First-principles data

ScTiCu4ZnAl (space group P4/mmm) | r²SCAN | L* 71 | CIELAB red-green coordinate a* 4 | b* coordinate in CIELAB colour space 3 | CIELAB chroma C* 6
Y5MgAl3 (space group P63/mcm) | r²SCAN | L* 74 | CIELAB red-green coordinate a* 1 | b* coordinate in CIELAB colour space 2 | CIELAB chroma C* 3
Mg5Zn (space group Amm2) | r²SCAN | L* 96 | CIELAB red-green coordinate a* 0.00 | b* coordinate in CIELAB colour space 0.00 | CIELAB chroma C* 0.00
cubic HfWMn2 (space group Fm-3m) | r²SCAN | L* 83 | CIELAB red-green coordinate a* -2 | b* coordinate in CIELAB colour space 0.00 | CIELAB chroma C* 2
tetragonal TaNb14Ga (space group P4/mmm) | r²SCAN | L* 81 | CIELAB red-green coordinate a* 5 | b* coordinate in CIELAB colour space 6 | CIELAB chroma C* 8
V2PdC (space group R-3m) | r²SCAN | L* 79 | CIELAB red-green coordinate a* 8 | b* coordinate in CIELAB colour space 1 | CIELAB chroma C* 8
tetragonal EuMgGa3 (space group I-4m2) | r²SCAN | L* 79 | CIELAB red-green coordinate a* -1 | b* coordinate in CIELAB colour space -1 | CIELAB chroma C* 1
tetragonal TaPd6Au (space group P4/mmm) | r²SCAN | L* 84 | CIELAB red-green coordinate a* 0.00 | b* coordinate in CIELAB colour space 2 | CIELAB chroma C* 2
tetragonal K8PbTe6 (space group I-42m) | r²SCAN+rVV10 | L* 49 | CIELAB red-green coordinate a* 5 | b* coordinate in CIELAB colour space -8 | CIELAB chroma C* 9
orthorhombic CaAuIn4 (space group Cmcm) | r²SCAN | L* 87 | CIELAB red-green coordinate a* 2 | b* coordinate in CIELAB colour space -1 | CIELAB chroma C* 2
tetragonal Sn5AsTe4 (space group I4/mmm) | r²SCAN+rVV10 | L* 89 | CIELAB red-green coordinate a* 2 | b* coordinate in CIELAB colour space 4 | CIELAB chroma C* 4
YAgZn2 (space group Cmcm) | r²SCAN | L* 78 | CIELAB red-green coordinate a* 1 | b* coordinate in CIELAB colour space 4 | CIELAB chroma C* 4
tetragonal Ca2Rh3PtGe4 (space group P-4m2) | r²SCAN | L* 79 | CIELAB red-green coordinate a* 6 | b* coordinate in CIELAB colour space 9 | CIELAB chroma C* 11
YCuBN (space group P4/nmm) | r²SCAN | L* 70 | CIELAB red-green coordinate a* 10 | b* coordinate in CIELAB colour space 25 | CIELAB chroma C* 27
Y2Cu4GaGe3 (space group P-4m2) | r²SCAN | L* 77 | CIELAB red-green coordinate a* -1 | b* coordinate in CIELAB colour space 2 | CIELAB chroma C* 2
Rh2Se3 (space group R-3c) | r²SCAN | L* 77 | CIELAB red-green coordinate a* -3 | b* coordinate in CIELAB colour space 0.00 | CIELAB chroma C* 3
hexagonal VMoIr6 (space group P-6m2) | r²SCAN | L* 83 | CIELAB red-green coordinate a* 0.00 | b* coordinate in CIELAB colour space -3 | CIELAB chroma C* 3
hexagonal CoZn3 (space group P63/mmc) | r²SCAN | L* 80 | CIELAB red-green coordinate a* 2 | b* coordinate in CIELAB colour space 9 | CIELAB chroma C* 9
tetragonal Sc2Mg3Zr (space group P4/mmm) | r²SCAN | L* 83 | CIELAB red-green coordinate a* -5 | b* coordinate in CIELAB colour space 3 | CIELAB chroma C* 6
Mg2PtSn2 (space group C2/m) | r²SCAN | L* 77 | CIELAB red-green coordinate a* 1 | b* coordinate in CIELAB colour space -2 | CIELAB chroma C* 2
orthorhombic BaMg2Ag (space group Cmcm) | r²SCAN | L* 83 | CIELAB red-green coordinate a* -4 | b* coordinate in CIELAB colour space -8 | CIELAB chroma C* 9
tetragonal CaAu2Al4Si (space group P4/nmm) | r²SCAN | L* 73 | CIELAB red-green coordinate a* -1 | b* coordinate in CIELAB colour space -4 | CIELAB chroma C* 4
tetragonal Mg2Rh4Zn2B (space group I4/mmm) | r²SCAN | L* 75 | CIELAB red-green coordinate a* 6 | b* coordinate in CIELAB colour space 3 | CIELAB chroma C* 7
tetragonal Ca5Cu3 (space group I4/mcm) | r²SCAN | L* 86 | CIELAB red-green coordinate a* -1 | b* coordinate in CIELAB colour space 9 | CIELAB chroma C* 9
LaPd2 (space group Cmcm) | r²SCAN | L* 73 | CIELAB red-green coordinate a* 2 | b* coordinate in CIELAB colour space -3 | CIELAB chroma C* 4
tetragonal ordered YIr2Sn0.5Ge1.5 (space group P-4m2) | r²SCAN | L* 76 | CIELAB red-green coordinate a* 0.00 | b* coordinate in CIELAB colour space 8 | CIELAB chroma C* 8
LaMg2Ga2 (space group P4/mmm) | r²SCAN | L* 79 | CIELAB red-green coordinate a* 4 | b* coordinate in CIELAB colour space 2 | CIELAB chroma C* 4
orthorhombic BaLa3Al2 (space group Pmc21) | r²SCAN | L* 82 | CIELAB red-green coordinate a* -1 | b* coordinate in CIELAB colour space 0.00 | CIELAB chroma C* 1
rhombohedral Mg2Zn15Ga2 (space group R-3m) | r²SCAN | L* 92 | CIELAB red-green coordinate a* -1 | b* coordinate in CIELAB colour space -1 | CIELAB chroma C* 1
orthorhombic YPt5Ge2 (space group Immm) | r²SCAN | L* 79 | CIELAB red-green coordinate a* 0.00 | b* coordinate in CIELAB colour space 4 | CIELAB chroma C* 4
trigonal Hf3V8Mo (space group P3m1) | r²SCAN | L* 83 | CIELAB red-green coordinate a* 0.00 | b* coordinate in CIELAB colour space 1 | CIELAB chroma C* 1
tetragonal CuAu3 (space group I4/mmm) | r²SCAN | L* 82 | CIELAB red-green coordinate a* 4 | b* coordinate in CIELAB colour space 14 | CIELAB chroma C* 14